DFT results

[ωB97X-D3(BJ)] gaseous Mo(C2Me2)(CO)5⁻, doublet, in loosely held pieces, anion of: (2-butyne)pentacarbonylmolybdenum: zero-point energy = 3.423 eV
[ωB97X-D3(BJ)] gaseous WCl5(thf), name: pentachloro(tetrahydrofuran)tungsten: zero-point energy = 3.467 eV
[ωB97X-D3(BJ)] gaseous As(OH)(OiPr)2⁻, doublet, in loosely held pieces, anion of: hydroxydiisopropoxyarsine: zero-point energy = 5.724 eV
[ωB97X-D3(BJ)] gaseous BMe2(CH2Ph), name: (benzyl)dimethylborane: zero-point energy = 5.355 eV
[ωB97X-D3(BJ)] gaseous SeCl(NHtBu), name: (tert-butylamido)chloroselenium: zero-point energy = 3.839 eV